DFT results

formula & symmetry & case & theory & remark & lowest optical phonon frequency at Γ (imaginary shown as negative) [1/cm] \\
\hline
CrFe4 & I4/mmm & - & DFT-r2SCAN & doubtful & 148.3 \\
tetragonal CaMg$_{2}$Au$_{2}$ & I4/mmm & - & DFT-PBEsol & - & 68.18 \\
MgScZn4 & Pmmm & - & DFT-PBEsol & - & 80.68 \\
cubic Ag$_{7}$Sn & Fm$\bar{3}$m & (111)-plane biaxial strain: +1.5%, cell clamped out of plane & GFN1-xTB (tight binding) & - & 63.07 \\